With PET-OMat-S (machine-learned potential), we obtain for Ta2TiWC2N2 (P3m1) (1 + 1 superlattice) an elastic stiffness c44 of 158.3 GPa. With LDA, we obtain for a 2D form of NbNBr (bilayer, parallel stacking, Br over Nb) a density of states N(E) averaged over approximately EF ± 0.2 eV of 1.294 states/eV per atom. With MACE-MPA-0 (machine-learned potential), we obtain for BiRuO3 (R3c) a ΔHf of -1.10 eV/atom. Calculations on ScBN2 (P3m1) with PBE (remark: doubtful) yield a CBM effective mass of 0.97 m0. Calculations on SnPtSe2S2 (P2/m) (4 + 4 superlattice) with rev-vdW-DF2 yield a mass per unit volume of 6.610 g cm⁻³, an average nearest-neighbour interatomic distance of 2.497 Å, an a-axis length of 6.433 Å, a lattice parameter b of 3.725 Å, a unit-cell parameter c of 22.48 Å and a lattice parameter β (conventional cell) of 91.33 degrees. Calculations on In2AlGaN2As2 (Pmm2) (2:2 superlattice) with PBE yield a mean atomic volume of 19.1 A^3/atom. Calculations on TiGeSi (F222) with SevenNet-l3i5 (machine-learned potential) yield a ΔHf of -0.49 eV/atom. Calculations on WMoCo3Ni3 (P-6m2) (1:1 superlattice) with PBE yield a mean atomic volume of 11.7 A^3/atom.